With the study of doping limits (r2SCAN, against HSE06's band edges), we obtain for beta-lithium orthovanadate an upper limit of the Fermi level under n-type doping, measured down from the CBM of -0.511 eV and an E_pin(p-type) − E_VBM of 1.32 eV.
With the study of doping limits (r2SCAN, against HSE06's band edges), we obtain for Lu2MgSe4 in Fd-3m, No. 227 an upper limit of the Fermi level under n-type doping, measured down from the CBM of -0.73 eV, an E_pin(p-type) − E_VBM of 0.03 eV and a lower of the n-type and p-type doping limits of -0.73 eV.
With the study of doping limits (r2SCAN, against HSE06's band edges), we obtain for BeHg3Se4 in I-42m, No. 121 an upper limit of the Fermi level under n-type doping, measured down from the CBM of -0.45 eV, an E_pin(p-type) − E_VBM of -0.05 eV and a lower of the n-type and p-type doping limits of -0.45 eV.
Calculations on BiInS in C2/m, No. 12 with the study of doping limits (r2SCAN+rVV10, against HSE06's band edges) yield an upper limit of the Fermi level under n-type doping, measured down from the CBM of -0.33 eV, an E_pin(p-type) − E_VBM of -0.17 eV and a larger of the n-type and p-type doping limits of -0.17 eV.